Calculated properties

1. InGaSe2 [P3m1], sheet, 2 layers: vdW-DF-cx computed band gap 1.0 eV
2. ordered CdS₀.₂Te₀.₈ [No. 8]: r2SCAN computed band gap 1.0 eV
3. VW3Rh8 [C2/m]: HSE06 computed band gap 0.0 eV
4. intermetallic Nb₂V₃Tl [No. 38]: HSE06 computed band gap 0.0 eV
5. MgPb₂SSe₂ [No. 44], (010) face, 8.8 Å film: HSE06 computed band gap 1.2 eV
6. intermetallic LaAuCu₂ [No. 160], (11-20) face, 8.6 Å film: PBEsol computed band gap 0.0 eV
7. intermetallic V₅Cr [No. 65], (100) face, 8.3 Å film: PBEsol computed band gap 0.0 eV
8. PdCu4Zn5, (110) film, about 8 Å thick: HSE06 computed band gap 0.0 eV